Calculated properties

Compound; Space group; System; Functional; Remark; Result; experiment
Al2AsSb; Pm; -; r2SCAN0; -; "calculated width of the largest electronic gap close to E_F 2.204 eV; calculated gap between the highest occupied and lowest unoccupied levels 2.204 eV"; -
Sb2SnSe5; P1; neutral Sb-site vacancy (site 1 of 2), 32-atom cell; r2SCANh; doubtful; calculated width of the largest electronic gap close to E_F 1.151 eV; -
ZnGeO3; Pnma; Pb substituting for Ge, 1 in 8; DD-r2SCANH; -; "calculated width of the largest electronic gap close to E_F 4.252 eV; calculated gap between the highest occupied and lowest unoccupied levels 4.252 eV"; -
RuLi4H6; R-3c; neutral H-site vacancy, 44-atom cell; r2SCAN+rVV10; -; "calculated width of the largest electronic gap close to E_F 1.141 eV; calculated gap between the highest occupied and lowest unoccupied levels 1.141 eV"; -
8H-carborundum; P63mc; -; mTASK; -; "calculated width of the largest electronic gap close to E_F 2.505 eV; calculated gap between the highest occupied and lowest unoccupied levels 2.505 eV"; band gap = 2.86 eV (8H, indirect, exciton gap)
AuLiP2; Cc; Cu replacing Au, 1 in 10; M08-HX; -; "calculated width of the largest electronic gap close to E_F 2.570 eV; calculated gap between the highest occupied and lowest unoccupied levels 2.570 eV"; -
AlIn3Sb4; Cm; -; HSE06; -; "calculated width of the largest electronic gap close to E_F 0.699 eV; calculated gap between the highest occupied and lowest unoccupied levels 0.699 eV"; -
zinc tin trioxide; Pnc2; neutral O-site vacancy (site 2 of 4), 40-atom cell; DD-r2SCANH; -; "calculated width of the largest electronic gap close to E_F 3.274 eV; calculated gap between the highest occupied and lowest unoccupied levels 3.274 eV"; ZnSnO3 (phase not stated): band gap = 3.5 eV (1e+20 carriers per cm³)
Mg3BN3; P4/mmm; -; rSCAN; -; "calculated width of the largest electronic gap close to E_F 0.594 eV; calculated gap between the highest occupied and lowest unoccupied levels 0.594 eV"; -
ZnMnSr2O2S2; Cm; Ga replacing Zn, 1 in 4; SOGGA; doubtful; calculated width of the largest electronic gap close to E_F 0.443 eV; -
AgNCO; P21/m; neutral C-on-N antisite defect, 32-atom cell; GW (G₀W₀@r2SCAN); -; "calculated width of the largest electronic gap close to E_F 1.829 eV; calculated gap between the highest occupied and lowest unoccupied levels 1.782 eV"; -
Ga7Te10; R32; -; r2SCANh; -; "calculated width of the largest electronic gap close to E_F 1.689 eV; calculated gap between the highest occupied and lowest unoccupied levels 1.689 eV"; -